First-principles data

r2SCAN+rVV10 gives Ti-substituted HfO2 (monoclinic, P21/c) with a Ti cation fraction of 6.25% (in-plane lattice fixed to the polar phase's (111) plane at 0% biaxial strain, most stable orientation of this phase, one Hf30Ti2O64 special quasirandom structure) (remark: the monoclinic phase is strongly distorted) a mean Bader charge of Ti of 2.37 e, a mean Bader charge of Hf of 2.73 e and a mean Bader charge of O of -1.35 e.

r2SCAN+rVV10 gives polar orthorhombic Hf0.5Zr0.5O2 with Ti substituting for 6.25% of the cations (in-plane lattice fixed to the polar phase's (001) plane at -2% biaxial strain, most stable orientation of this phase, one Hf15Zr15Ti2O64 special quasirandom structure) a mean Bader charge of Ti of 2.35 e, a mean Bader charge of Hf of 2.73 e, a mean Bader charge of Zr of 2.69 e and a mean Bader charge of O of -1.34 e.